Calculated properties

[PET-MAD-S 1.6 (machine-learned potential)] ordered Sc0.6In0.4N (C2/m): lowest optical phonon at the zone centre (negative if imaginary) = 133.4 cm⁻¹
[DFT-PBEsol] CaHfIrZn (F-43m): lowest optical phonon at the zone centre (negative if imaginary) = 80.31 cm⁻¹
[DFT-PBE] Sn2SiGe3 (Cm): lowest optical phonon at the zone centre (negative if imaginary) = 59.41 cm⁻¹
[DFT (LDA)] In2PBr (Pmn21): lowest optical phonon at the zone centre (negative if imaginary) = 30.35 cm⁻¹
[PET-OMat-S (machine-learned potential)] MoGeSi (I4mm): lowest optical phonon at the zone centre (negative if imaginary) = 185.5 cm⁻¹
[MACE-MPA-0 (machine-learned potential)] Fe3NiB2 (Fmm2): lowest optical phonon at the zone centre (negative if imaginary) = 77.27 cm⁻¹
[PET-OMat-S (machine-learned potential)] Ta2NbP3 (P-62m): lowest optical phonon at the zone centre (negative if imaginary) = 138.1 cm⁻¹
[PET-OMat-S (machine-learned potential)] Pd2Co3NiO6 (C2/m): lowest optical phonon at the zone centre (negative if imaginary) = 105.2 cm⁻¹
[PET-OMat-S (machine-learned potential)] ordered FeSe0.5Te0.5 (P-6m2): lowest optical phonon at the zone centre (negative if imaginary) = 83.18 cm⁻¹
[PET-OMat-S (machine-learned potential)] PtNiGeSi (Pmc21): lowest optical phonon at the zone centre (negative if imaginary) = 78.05 cm⁻¹
[MACE-MPA-0 (machine-learned potential)] W3SiGe5 (Fmm2): lowest optical phonon at the zone centre (negative if imaginary) = 88.42 cm⁻¹
[EAM (force field)] AgCuAl (I4mm): lowest optical phonon at the zone centre (negative if imaginary) = 149.7 cm⁻¹
[PET-OMat-S (machine-learned potential)] WSiGe (Pmmn): lowest optical phonon at the zone centre (negative if imaginary) = 110.9 cm⁻¹
[EAM (force field)] FeCoNi (I4mm): lowest optical phonon at the zone centre (negative if imaginary) = 180.4 cm⁻¹
[DFT (LDA)] AgCrSeTe (R3m): lowest optical phonon at the zone centre (negative if imaginary) = 52.93 cm⁻¹
[MACE-MPA-0 (machine-learned potential)] ordered Ga0.5Al0.5As0.5Sb0.5 (R3m): lowest optical phonon at the zone centre (negative if imaginary) = 55.37 cm⁻¹